DFT results

SnZrSSe₃, two-dimensional crystal | HSE06 | VBM depth below vacuum: 6.49 eV
CdSe, two-dimensional crystal | LDA (remark: doubtful) | VBM depth below vacuum: 6.27 eV
TiSnS₄, two-dimensional crystal, strained +1% along both in-plane axes | HSE06 | VBM depth below vacuum: 7.07 eV
GaTe, two-dimensional crystal, cell parameters taken from GaSe | PBEsol | VBM depth below vacuum: 4.37 eV
MoTe₂, two-dimensional crystal, +1.6% in-plane uniaxial strain perpendicular to the shortest lattice vector | PBE | VBM depth below vacuum: 4.92 eV
ordered HfSe₁.₅S₀.₅, two-dimensional crystal, uniaxial strain of -0.8% parallel to the shortest primitive vector | PBE | VBM depth below vacuum: 5.60 eV
MoO₃, two-dimensional crystal | PBEsol | VBM depth below vacuum: 8.49 eV
GeSSe, two-dimensional crystal, strained +0.8% along both in-plane axes | r²SCAN (remark: doubtful) | VBM depth below vacuum: 6.08 eV
ScInSb₂Te₆, two-dimensional crystal | MS2 (remark: doubtful) | VBM depth below vacuum: 4.86 eV
PbO, two-dimensional crystal | HSE06 | VBM depth below vacuum: 5.26 eV
Sn3ZnO4, sheet | HSE06@PBE (remark: doubtful) | VBM depth below vacuum: 6.00 eV
MoSe₂, two-dimensional crystal, cell parameters taken from MoS₂ | HSE06@PBE | VBM depth below vacuum: 5.26 eV